Computed values

GGA-PBEsol gives interstitial B (B_{i}) in rock-salt TiC (Fm-3m) (in the lowest form on its migration path) (remark: not checked against measurements) an isotropic elastic dipole (positive for lattice expansion) of 11.6 eV.

harmonic transition-state theory on rev-vdW-DF2 predicts that the loss of one Cl atom from adsorbed WO2Cl to the W(110) surface, leaving WO2* and Cl* (remark: this method missed its lab check on barriers) has a base-10 logarithm of the forward reaction rate constant in s⁻¹ at 200 °C of 8.1, a base-10 logarithm of the forward reaction rate constant in s⁻¹ at 300 °C of 8.8, a base-10 logarithm of the forward reaction rate constant in s⁻¹ at 400 °C of 9.3 and a log10(k_rev/s⁻¹) at 300 °C, per site at unit coverages of 4.7.

r2SCAN+rVV10//rev-vdW-DF2 predicts that Si(CH3)2(OC(CH3)(CHC(CH3)(O))) on a (111)-oriented nickel surface (remark: the same calculation in rev-vdW-DF2 missed its lab check) has an E_form using CH4, H2O, SiH4 and H2 gases as references of 3.48 eV.

harmonic transition-state theory on optB88-vdW//rev-vdW-DF2 gives the reaction Zr(N(CH3)2)4* + H* → Zr(N(CH3)2)3* + HN(CH3)2* on Si-terminated ZrSi2(021) (axes c < a < b) (remark: the same calculation in rev-vdW-DF2 missed its lab check on barriers; the saddle is only one stage's, and another may be higher; a much lower path may exist; DFT didn't follow the whole path) a log10 of the forward rate constant in s⁻¹ at 200 °C, per site at unit coverages of 0.2, a log10 of the forward rate constant in s⁻¹ at 300 °C, per site at unit coverages of 2.7, a log10 of the forward rate constant in s⁻¹ at 400 °C, per site at unit coverages of 4.4 and a log10(k_rev/s⁻¹) at 300 °C, per site at unit coverages of 3.1.

rev-vdW-DF2//r2SCAN+rVV10 gives the reaction PH3(g) → PH2* + H* (dissociative adsorption) at the two atoms of one dimer (bare Ge and bare Ge) on clean Ge(001)-(2×1) under −3.0% biaxial strain (2.41 nm² cell) (remark: not checked against measurements) an adsorption energy of the reactant before it reacts (negative values mean binding) of -0.82 eV and an energy of reaction, from isolated reactants to product of -1.16 eV.

rev-vdW-DF2 on r2SCAN+rVV10 geometries gives one Cu atom on free-standing pristine monolayer 1H-WSe2, at 2% biaxial tension (remark: not checked against measurements) an out-of-plane migration barrier through the layer from the landing site of 1.60 eV.

HSE06 + one-dimensional multiphonon theory predicts that a Hg dopant on a Ga site (HgGa) in beta-Ga2O3 (C2/m) (on the Ga site with 6 O neighbours at a mean 2.00 Å, net spin 1 μB at charge 0 and 0 μB at charge -1) (remark: depends on where the coupling is taken; such values missed their lab check badly, and real capture can be far faster) has an electron-capture cross section of the 0 charge state at 300 K, direct multiphonon process of 1.8e-20 cm², an electron-capture cross section of the 0 charge state at 150 K, direct multiphonon process of 1.4e-21 cm², an electron-capture cross section of the 0 charge state at 450 K, direct multiphonon process of 1.8e-19 cm², a nonradiative electron capture coefficient at 300 K, direct multiphonon emission, for a center initially in charge state 0 of 4.1e-13 cm³/s and a thermal activation energy of σ_n near 300 K, electron capture at q = 0 of 0.13 eV.

LAK on r2SCAN geometries gives an O atom (neighbours Ga at 1.83 Å (which has 3 O), Ga at 1.85 Å (4 O), In at 2.46 Å (5 O); 2.86 Å from the defect) at an O vacancy (charge +1; the missing O was bonded to 2 In, 1 Ga and 1 Zn; nearest metals Ga at 2.1 Å, In at 2.1 Å, Zn at 2.6 Å, In at 2.6 Å and Zn at 3.5 Å) in low-density amorphous structure of InGaZnO4 at 4.75 grams per cubic centimetre (remark: a learned potential made the glass; this form is never the stable one in HSE06) a site-projected s spin magnetisation (PAW sphere) of 0.007 electrons and a n_p↑ − n_p↓ within the atomic PAW sphere of 0.080 electrons.

r2SCAN+rVV10//rev-vdW-DF2 predicts that the reaction Ni(acac)2(g) + Si2H6(g) → NiSi2(s) + 3 C2H2(g) + 4 CO(g) + 7 H2(g) (acac: acetylacetonate) (remark: this method missed its lab check, putting depositions too far uphill) has a reaction energy (electronic) of 13.04 eV, a ΔG_rxn (200 °C, each gas at 1 bar) of 3.58 eV, a ΔG_rxn (300 °C, each gas at 1 bar) of 1.92 eV and a ΔG_rxn (400 °C, each gas at 1 bar) of 0.25 eV.

r2SCAN+rVV10 predicts that the reaction Si-O + H2O → Si-OH + H-O of one molecule with one Si-O bond in La2Si2O7 (amorphous) (at one 1.59 Å bond picked for a low transition state, with the attacked Si bonded to 4 O, and the leaving O to 1 Si and 2 La at angles of 105° and 141° to the bond) (remark: a learned potential made the glass; other bonds change too; the attacked bond doesn't fully break) has a zero-point vibrational energy correction to the reaction energy (isolated molecule and bare glass as reactants) of 0.12 eV.

r2SCAN+rVV10 gives the reaction SiCl3CH3(g) → SiCl2CH3* + Cl* (dissociative adsorption) at two neighbouring atoms of a step's edge (bare Si and bare Si) on bilayer-stepped 4H-SiC(000-1), otherwise H-saturated (2.62 nm² cell) (remark: a structure isn't fully relaxed) a ZPE shift of the forward reaction barrier, from the adsorbed state of -0.02 eV.

RPBE//rev-vdW-DF2 predicts that the reaction CCHCHCHCC* → CCCHCHCC* + H* on Mo(321) has a barrier height from the adsorbed reactant to the transition state of 1.06 eV.

ωB97M-V//r2SCAN+rVV10 predicts that the reaction N-[C4H8O]* + Ru(EtCp)2 → N-Ru(EtCp)* + [C4H8O]EtCp* (Ru(EtCp)2 = bis(ethylcyclopentadienyl)ruthenium) at a full inhibitor layer of butanal (bound by butanal → C4H8O*; 0.9 per nm²) on a-Si3N4 with 4.3 NH2/nm² and 4.3 NH/nm² (1.16 nm² cell) (remark: not checked against measurements; a structure isn't fully relaxed; from a constrained structure, not a true saddle; its edge-sharing tetrahedra may be unusually reactive; one patch of a glass that a learned potential made; the slab has a lower form) has a TS energy relative to separated reactants of 5.22 eV and a surface reaction barrier starting from the adsorbed state of 6.42 eV.

scalar-relativistic r2SCAN gives the silicon–antimony neutral-atom pair in isolation (lowest electronic state found, positive if the Sb end is positive) (remark: the basis may hold a barely bound electron too tightly) a dipole moment at a separation of 0.4 Å of 0.50 D.

rev-vdW-DF2 predicts that the band of the Si-H stretch of SiH2 bonded to two Si (2 modes per cell) at the reacting site after the step Si2H6(g) → Si2H5* + H* (at two bonded surface atoms (bare Si and bare Si)) on otherwise H-covered Si(110) (1.3 nm² cell) (remark: not checked against measurements; the product may have lower forms) has a per-cell infrared absorption intensity for light polarized normal to the surface of 7.7 km/mol.

r2SCAN on r2SCAN+rVV10 geometries predicts that a Ta atom (bonded to 5 F, and to O of the surface) of intact adsorbed TaF5 on amorphous SiO2 with 4.1 OH per nm² (coverage 0.69 per nm²) (remark: one small patch, and a learned potential made the glass; the surface is metastable, as it has a lower form) has a ground-state partial charge on Ta from Bader analysis of 3.15 e, a Bader charge on Ta in the core-hole state, including the charge of the hole of 3.14 e and a ΔN_Bader of the adsorbate (core-hole state minus ground state, overestimates charge transfer) of 0.18.